## amorphous phase of InGaZnO$_{4}$ (270 K/ps quench), Ga atom (bonded to 4 O; to 5 O without the defect; 2.37 Å from the defect) at interstitial H (charge -1; as H on metal; nearest metals Zn at 1.6 Å, Ga at 2.4 Å, Ga at 2.6 Å, Zn at 3.3 Å and Zn at 3.4 Å)
r2SCAN results
remark: not checked against measurements; a learned potential made the glass; usually not the lowest form at this charge; includes a lasting rearrangement of the glass; without the cell's charged background, about 0.2 eV higher per unit of positive charge; with the core hole its sign may differ
initial-state Ga 1s core-level binding energy shift relative to the Ga average in the defect-free film: -0.34 eV
Ga 1s binding energy shift in the initial-state approximation, relative to the same atom without the defect: -0.40 eV